Simulation summary

r²SCAN predicts that a Ga atom (bonded to 4 O; 3.95 Å from the defect) at interstitial H (charge -1; as H on metal; nearest metals Ga at 1.7 Å, Ga at 1.8 Å, Zn at 2.7 Å, Zn at 3.0 Å and Ga at 3.1 Å) in non-crystalline Ga-Zn oxide of metal composition Ga:Zn = 2:1 (remark: such values missed their lab check; a learned potential made the glass; usually not the lowest form at this charge) has a C_Q(⁷¹Ga) of -25.6 MHz and a ηQ of 0.85.

HSE06 on r2SCAN geometries gives a Ga atom (bonded to 4 O at 1.81 to 1.88 Å) (the higher in coupling of 2 such) in In-Ga-Zn oxide (amorphous, 3:2:1 metal atomic ratio) (quenched structure 4, no defects) (remark: such values missed their lab check; a learned potential made the glass) a C_Q(⁷¹Ga) of 13.1 MHz.

r²SCAN gives a Ga atom (bonded to 4 O at 1.82 to 1.92 Å) (the highest in coupling of 3 such) in amorphous Ga-Zn oxide (Ga:Zn = 5:1) (defect-free, quenched sample 6) (remark: such values missed their lab check; a learned potential made the glass) a C_Q(⁷¹Ga) of 14.8 MHz and a ηQ of 0.31.

HSE06 on r2SCAN geometries predicts that a Ga atom (bonded to 4 O; 3.88 Å from the defect) at an O vacancy (charge +2; the missing O was bonded to 2 Ga and 1 Zn; nearest metals Zn at 2.5 Å, Ga at 2.9 Å, Ga at 2.9 Å, Zn at 2.9 Å and Ga at 3.1 Å) in amorphous Ga-Zn oxide (Ga:Zn = 1:1) (remark: such values missed their lab check; a learned potential made the glass; includes a lasting rearrangement of the glass) has a C_Q(⁷¹Ga) of -6.9 MHz.

LAK on r2SCAN geometries predicts that a Ga atom (neighbours O at 1.88, 1.93, 1.97, 2.02 and 2.24 Å; nearest metal Ga at 2.70 Å; 3.68 Å from the defect) at an O vacancy (charge +2; the missing O was bonded to 3 Ga; nearest metals Ga at 1.7 Å, Ga at 2.0 Å, Ga at 2.8 Å, Ga at 3.3 Å and Ga at 3.3 Å) in amorphous Ga2O3 (remark: such values missed their lab check; a learned potential made the glass; includes a lasting rearrangement of the glass; the sign means little, as η is near 1) has a C_Q(⁷¹Ga) of 32.5 MHz and a ηQ of 0.88.

LAK on r2SCAN geometries gives a Ga atom (bonded to 4 O; 2.64 Å from the defect) at interstitial H (charge -1; as a hydroxyl; nearest metals Ga at 2.5 Å, Ga at 2.5 Å, Ga at 2.5 Å, Ga at 2.6 Å and In at 2.8 Å) in non-crystalline In-Ga oxide of metal composition In:Ga = 1:2 (remark: such values missed their lab check; a learned potential made the glass; metals trap two of the electrons, and in HSE06 such forms are almost never as stable as charge +1; includes a lasting rearrangement of the glass) a C_Q(⁷¹Ga) of 19.7 MHz.

r²SCAN predicts that a Ga atom (neighbours O at 1.91, 1.94, 1.95 and 2.01 Å; H at 1.65 Å; nearest metal In at 2.87 Å; 1.65 Å from the defect) at an O vacancy with one H 2.0 Å away (charge -1; as H on metal; the missing O was bonded to 1 In and 2 Ga; the metals nearest to the vacant site are In at 1.5 Å, Ga at 2.0 Å, Ga at 2.6 Å, Zn at 3.3 Å and Ga at 3.4 Å) in In-Ga-Zn oxide (amorphous, 2:3:1 metal atomic ratio) (remark: such values missed their lab check; a learned potential made the glass; it may ionize in a larger cell; metals trap two of the electrons, and in HSE06 such forms are almost never as stable as charge +1) has a C_Q(⁷¹Ga) of -12.6 MHz and a ηQ of 0.83.

r²SCAN gives a Ga atom (bonded to 4 O; to 5 O without the defect; 2.28 Å from the defect) at an O vacancy holding one H (charge +1; as H on metal; the missing O was bonded to 1 In and 2 Ga; nearest metals Ga at 1.7 Å, In at 2.1 Å, Ga at 2.3 Å, Ga at 3.2 Å and Ga at 3.4 Å) in non-crystalline In-Ga oxide of metal composition In:Ga = 1:5 (remark: such values missed their lab check; a learned potential made the glass) a C_Q(⁷¹Ga) of 22.6 MHz and a ηQ of 0.65.

HSE06 on r2SCAN geometries predicts that a Ga atom (bonded to 4 O; 2.93 Å from the defect) at interstitial H (charge -1; as H on metal; nearest metals Ga at 1.6 Å, Ga at 2.0 Å, Ga at 2.9 Å, In at 3.0 Å and Zn at 3.3 Å) in amorphous In-Ga-Zn oxide (In:Ga:Zn = 1:3:6) (remark: such values missed their lab check; a learned potential made the glass; usually not the lowest form at this charge) has a C_Q(⁷¹Ga) of -6.8 MHz.

LAK on r2SCAN geometries predicts that a Ga atom (bonded to 4 O; 3.41 Å from the defect) at an O vacancy holding two H (charge 0; as two H on metals; the missing O was bonded to 3 In and 1 Ga; nearest metals Ga at 1.9 Å, In at 2.3 Å, In at 2.4 Å, In at 2.8 Å and Zn at 3.3 Å) in low-density a-InGaZnO4 (ρ = 5.53 g/cm³) (remark: such values missed their lab check; a learned potential made the glass; includes a lasting rearrangement of the glass) has a C_Q(⁷¹Ga) of -11.8 MHz.

HSE06 on r2SCAN geometries predicts that a Ga atom (bonded to 4 O at 1.82 to 1.87 Å) (the higher in coupling of 2 such) in In-Ga-Zn oxide (amorphous, 1:2:1 metal atomic ratio) (quenched structure 7, no defects) (remark: such values missed their lab check; a learned potential made the glass) has a C_Q(⁷¹Ga) of 11.1 MHz.

HSE06 on r2SCAN geometries gives a Ga atom (bonded to 4 O at 1.78 to 1.87 Å) (the higher in coupling of 2 such) in amorphous In-Ga-Zn oxide (In:Ga:Zn = 1:4:1) (defect-free, quenched sample 5) (remark: such values missed their lab check; a learned potential made the glass) a C_Q(⁷¹Ga) of -21.9 MHz.